PET-OMAD-S (machine-learned potential) gives a Ta5NbC6(100) slab (C2/m, monoclinic) (4.7 Å film) a surface formation energy of 3.6 J/m². DFT-PBE predicts that a NiCdSn2(10-10) slab (P-3m1, trigonal) (3.7 Å film) (remark: doubtful: it includes the strain energy of another functional's geometry) has a surface formation energy of 0.6 J/m². PW91 gives a TiRuO4(110) slab (I4_1md, tetragonal) (4.6 Å film) (remark: doubtful: it includes the strain energy of another functional's geometry) a surface formation energy of 1.2 J/m². MACE-MPA-0 (machine-learned potential) gives a SrHfCO(11-20) slab (R3m, rhombohedral) (5.2 Å film) a surface formation energy of 1.3 J/m². DFT-PBE gives a CuCrAsBr(11-20) slab (R3m, rhombohedral) (5.6 Å film) a surface formation energy of 0.3 J/m². DFT-PBE predicts that a PdTe2(10-10) slab (P-3m1, trigonal) (17.7 Å film) has a surface formation energy of 0.4 J/m². PET-OMAD-S (machine-learned potential) gives a body-centered cubic Au(111) slab (12.4 Å film) a surface formation energy of 1.2 J/m². Measurements on Au (fcc, Fm-3m) find a mean surface energy of 1.4 J/m². PET-MAD-S 1.6 (machine-learned potential) predicts that a Ru2Cu3Al5(100) slab (C2/m, monoclinic) (12.1 Å film) has a surface formation energy of 2.3 J/m². DFT-PBE gives a TaN(10-10) slab (P6_3/mmc, hexagonal) (5.1 Å film) a surface formation energy of 2.1 J/m². DFT-PBEsol gives an ordered MnSi0.5Ge0.5(100) slab (P2_1, monoclinic) (13.7 Å film) a surface formation energy of 1.9 J/m². DFT (LDA) gives the (001) surface of γ-TiCu (P4/nmm) (11.8 Å film) (remark: doubtful: it includes the strain energy of another functional's geometry) a surface formation energy of 2.8 J/m². rev-vdW-DF2 predicts that an ordered Hf0.5Ti0.5N(100) slab (P4/nmm, tetragonal) (9.4 Å film) (remark: doubtful: it includes the strain energy of another functional's geometry) has a surface formation energy of 3.0 J/m².